transition-state theory on ωB97M-V//PBE0-D3(BJ) gives the gas-phase reaction Hf(OEt)4 + H2O → Hf(OH)(OEt)3 + EtOH (remark: not checked against measurements; the saddle lies below the separated products; the reactants first form a complex; the barrier from the reactants' complex may be much higher) a log10(k′/s⁻¹), with k′ the pseudo-first-order rate constant at 100 Pa co-reactant and 200 °C of 2.4, a log10(k′/s⁻¹), with k′ the pseudo-first-order rate constant at 100 Pa co-reactant and 300 °C of 2.2 and a log10(k′/s⁻¹), with k′ the pseudo-first-order rate constant at 100 Pa co-reactant and 400 °C of 2.1.
HSE06 on r2SCAN geometries predicts that 1/2[1-10](111) slip in AlSb (F-43m) (shuffle set, ε_xx = ε_yy = −2% with x and y in the slip plane) (remark: not checked against measurements) has an unstable SFE with out-of-plane relaxation only of 963 mJ/m².
CCSD(T)//ωB97X-D3(BJ) gives the gas-phase dissociative ionization e⁻ + PBr → P⁺ + Br + 2 e⁻ (remark: not checked against measurements) a 0 K thermochemical limit for the reaction of 13.09 eV.
PW6B95-D3(BJ)//ωB97X-D3(BJ) predicts that the gas-phase reaction SiCl(CH3)3 + SiH(OSiH3)3 → Si(CH3)3(Si(OSiH3)3) + HCl (second reactant: a molecular model of a hydride; surface modeled: silica) (remark: not checked against measurements) has an enthalpy barrier at 298 K with respect to the free reactants on the singlet potential energy surface of 220.8 kJ mol⁻¹.
rev-vdW-DF2 gives Ge in place of one Mo atom 3.1 Å below the Si-terminated tetragonal MoSi2(112) surface (remark: this method missed its lab check on pure metals) a reaction energy ΔE for host + Ge(s) → Ge-substituted host + Mo(s) of 3.71 eV and an E_segr from a like site at 5.0 Å depth to this site (negative if exothermic) of -0.68 eV.
CCSD(T)//PBE0-D3(BJ) predicts that the gas-phase reaction B(SiCl3)Cl2 → BCl2 + SiCl3 (remark: not checked against measurements) has an enthalpy of bond dissociation at 298 K of 363.6 kJ mol⁻¹.
transition-state theory on HSE06-D3(BJ)//r2SCAN+rVV10 gives the reaction O-H* + HfCp(NMe2)3 → O-Hf(C5H5)(NMe2)2* + HNMe2 (HfCp(NMe2)3 = (cyclopentadienyl)tris(dimethylamido)hafnium) at a full inhibitor layer of trimethoxy(phenyl)silane (bound by SiPh(OMe)3 + H* → SiC8H11O2* + CH4O; 2.1 per nm²), less one molecule per cell, on a-SiO2 with an OH site density of 4.1 sites/nm² (at a gas pressure of 10 Pa, in a 1.45 nm² simulation cell) (remark: not checked against measurements; one patch of a glass that a learned potential made; the reference layer relaxed to a lower form; the slab has a lower form; with estimated vibrations) an activation energy for reaction out of the adsorbed state from the Arrhenius equation at 250 °C of 0.30 eV, a common logarithm of the forward reaction rate coefficient (per second, from the adsorbed state) at 250 °C of 9.0, a base-10 logarithm of the reverse rate coefficient in s⁻¹ at 250 °C of 8.3 and a log10 of the reactive sticking coefficient at 250 °C of -0.1.
rev-vdW-DF2 gives a 4-layer MoSe2 slab with the stacking sequence AbA-BaB-AbA-BaB (stacking sequence read from the bottom up, capital letters denote anions) (remark: not checked against measurements) a calculated bandgap of 0.9 eV.